1. monoclinic In$_{2}$O$_{3}$S$_{3}$V$_{2}$ (No. 5), +1.6% biaxial strain parallel to (001), zero out-of-plane strain: PBE average distance from each atom to its closest neighbor 2.164 Å, shortest O nearest-neighbour distance 1.906 Å, maximum distance from O to its first-shell neighbors 2.159 Å
2. orthorhombic La$_{3}$Si$_{7}$ (No. 65), at the lattice parameters of La$_{3}$Ge$_{7}$: PBEsol average distance from each atom to its closest neighbor 2.907 Å, mean first-shell distance at the Si site 2.992 Å
3. trigonal CuGaSb$_{2}$Te$_{5}$ (No. 156), +3.6% biaxial strain parallel to (0001), zero out-of-plane strain: PBE+D3(BJ) average distance from each atom to its closest neighbor 2.939 Å, shortest Te nearest-neighbour distance 2.796 Å, maximum distance from Te to its first-shell neighbors 3.169 Å
4. CoNiGeSi (P21), -1.5% biaxial strain in the (100) plane, other dimensions held: PBE average distance from each atom to its closest neighbor 2.347 Å, shortest Ge nearest-neighbour distance 2.399 Å, maximum distance from Ge to its first-shell neighbors 2.869 Å
5. Ti4Al2CN (P-3m1), -3.6% biaxial strain in the (10-10) plane, other dimensions held: PBEsol average distance from each atom to its closest neighbor 2.207 Å, shortest C nearest-neighbour distance 2.042 Å, maximum distance from C to its first-shell neighbors 2.069 Å
6. alpha-Ga$_{2}$O$_{3}$, at the lattice parameters of V$_{2}$O$_{3}$: PBEsol average distance from each atom to its closest neighbor 1.903 Å, mean bond length between the Ga site and its 6 nearest neighbours 1.981 Å
7. orthorhombic O$_{4}$PtRh (No. 65), uniaxial strain ∥ [010]: +1.5%, transverse dimensions constant: PBEsol average distance from each atom to its closest neighbor 1.972 Å, shortest Rh nearest-neighbour distance 1.975 Å, maximum distance from Rh to its first-shell neighbors 1.983 Å
8. ReWS₃Se, 2D slab, constrained to the NbWS₃Se lattice: PBEsol average distance from each atom to its closest neighbor 2.406 Å, geometric thickness (center to center of the outermost atoms) 3.191 Å, mean bond length between the Re site and its 6 nearest neighbours 2.434 Å
9. Se$_{4}$SnTi, two-dimensional (2D) nanosheet, strained -0.75% along both in-plane axes: PBE average distance from each atom to its closest neighbor 2.609 Å, geometric thickness (center to center of the outermost atoms) 3.187 Å, shortest Sn nearest-neighbour distance 2.718 Å, maximum distance from Sn to its first-shell neighbors 2.764 Å
10. SrPd2As2 (I4/mmm), on the lattice of SrFe2As2: PBE average distance from each atom to its closest neighbor 2.642 Å, mean bond length between the Pd site and its 4 nearest neighbours 2.525 Å
11. S$_{2}$Se$_{4}$Sn$_{3}$, two-dimensional (2D) nanosheet, strained -0.8% along both in-plane axes: PBEsol average distance from each atom to its closest neighbor 2.627 Å, geometric thickness (center to center of the outermost atoms) 3.258 Å, shortest Se nearest-neighbour distance 2.677 Å, maximum distance from Se to its first-shell neighbors 2.704 Å
12. rutile NiF2 (P42/mnm), +1.6% uniaxial strain along [110], other dimensions held: PBEsol average distance from each atom to its closest neighbor 1.996 Å, shortest Ni nearest-neighbour distance 1.987 Å, maximum distance from Ni to its first-shell neighbors 2.016 Å
13. tetragonal Fe$_{6}$GaSn (No. 123), shear strain of +2.25% between the [100] and [001] directions: PBEsol average distance from each atom to its closest neighbor 2.529 Å, shortest Sn nearest-neighbour distance 2.617 Å, maximum distance from Sn to its first-shell neighbors 2.679 Å
14. trigonal MoN$_{2}$Nb (No. 164), shear strain of +4.5% between the [1-100] and [0001] directions: PBEsol average distance from each atom to its closest neighbor 2.148 Å, shortest Nb nearest-neighbour distance 2.158 Å, maximum distance from Nb to its first-shell neighbors 2.230 Å
15. tetragonal HfO$_{4}$Si (No. 141), shear strain of +4.5% between the [110] and [001] directions: PBEsol average distance from each atom to its closest neighbor 1.706 Å, shortest Hf nearest-neighbour distance 2.086 Å, maximum distance from Hf to its first-shell neighbors 2.280 Å
16. monoclinic Fe$_{3}$Pt$_{2}$ (No. 12), at the lattice parameters of Mn$_{2}$Fe$_{3}$: PBE average distance from each atom to its closest neighbor 2.365 Å, mean bond length between the Pt site and its 8 nearest neighbours 2.493 Å
17. SrSnO3 (R-3m), on the lattice of SrTiO3: PBEsol average distance from each atom to its closest neighbor 2.110 Å, mean bond length between the Sn site and its 6 nearest neighbours 1.949 Å
18. orthorhombic CrN$_{2}$W (No. 25), shear strain of +4.5% between the [010] and [001] directions: PBE (remark: doubtful) average distance from each atom to its closest neighbor 2.100 Å, shortest N nearest-neighbour distance 2.076 Å, maximum distance from N to its first-shell neighbors 2.164 Å
19. alpha′-Ag$_{3}$In, +1.6% biaxial strain parallel to (111), zero out-of-plane strain: PBE average distance from each atom to its closest neighbor 3.012 Å, shortest Ag nearest-neighbour distance 3.012 Å, maximum distance from Ag to its first-shell neighbors 3.043 Å
20. Br$_{2}$Ca, two-dimensional (2D) nanosheet, at the lattice parameters of PbBr$_{2}$: PBE average distance from each atom to its closest neighbor 2.973 Å, geometric thickness (center to center of the outermost atoms) 2.925 Å, mean bond length between the Ca site and its 6 nearest neighbours 2.973 Å
21. GaSb: LDA average distance from each atom to its closest neighbor 2.623 Å, lattice parameter a 6.057 Å, mean bond length between the Ga site and its 4 nearest neighbours 2.623 Å [expt.: a = 6.095 Å (zincblende, 77 K)]
22. Ti3SnSe8, sheet, -2% biaxial strain in its plane: PBEsol average distance from each atom to its closest neighbor 2.549 Å, geometric thickness (center to center of the outermost atoms) 3.190 Å, shortest Ti nearest-neighbour distance 2.535 Å, maximum distance from Ti to its first-shell neighbors 2.540 Å
23. hexagonal P$_{8}$Pb$_{3}$Si$_{3}$ (No. 174), at the lattice parameters of Ge$_{3}$Si$_{3}$P$_{8}$: PBEsol average distance from each atom to its closest neighbor 2.415 Å, mean bond length between the Pb site and its 4 nearest neighbours 2.756 Å
24. orthorhombic CNNb$_{2}$ (No. 65), shear strain of +2.25% between the [010] and [001] directions: PBEsol average distance from each atom to its closest neighbor 2.176 Å, shortest Nb nearest-neighbour distance 2.137 Å, maximum distance from Nb to its first-shell neighbors 2.272 Å